At the DFT (r2SCAN) level, Y$_3$AlO$_6$ (R$\bar{3}$) shows a nearest neighbours (Al–O) of 1.94 Å and a nearest neighbours (Y–O) of 2.21 Å.
At the DFT (r2SCAN) level, α-anhydrous cadmium sulfate (Pmn2$_1$) shows a nearest neighbours (S–O) of 1.47 Å and a nearest neighbours (Cd–O) of 2.24 Å.
At the DFT (r2SCAN) level, AlB2-type zirconium boride (P6/mmm) shows a nearest neighbours (B–B) of 1.83 Å and a nearest neighbours (Zr–B) of 2.55 Å.
According to DFT (r2SCAN), Nd$_3$ReO$_7$ (Cmcm) has a nearest neighbours (Re–O) of 1.96 Å and a nearest neighbours (Nd–O) of 2.29 Å.